r2SCAN+rVV10 predicts that the band of the umbrella of CH3 bonded to O (3 modes per cell) at the reacting site after the step Hf-O-H* + Ti(OMe)4 → Hf-O-Ti(OMe)3* + MeOH (earlier: HfCl4 binds at O-H and loses Cl as HCl, then H2O replaces the grafted group's Cl with OH, releasing HCl (three times)) on α-cristobalite SiO2(101) with 4.9 single silanols per nm² (1.6 nm² cell) (remark: such values missed their lab check in r2SCAN+rVV10; the product may have lower forms) has a lowest harmonic normal-mode frequency within the band of 1460 1/cm and a maximum harmonic wavenumber among the band's modes of 1466 1/cm.